When [Cu(C3H4N2)2]+ in water (linear, singlet, ligand bound by 2 ring N, protonated at ring N ×2; ligand, in any protonation state: imidazole) is calculated with ωB97M-V/SMD//B3LYP-D4 with 12 explicit outer waters, the total IAO charge on the outer water molecules is 0.14 e.
When the gas-phase dissociative electron attachment e⁻ + GeCl3(Me-amd) → GeCl3 + Me-amd⁻ (Me-amd: N,N'-dimethylacetamidinato) is calculated with ωB97M-V//ωB97X-D3(BJ) (remark: not checked against measurements), the thermochemical reaction threshold ΔE(0 K) is 1.62 eV.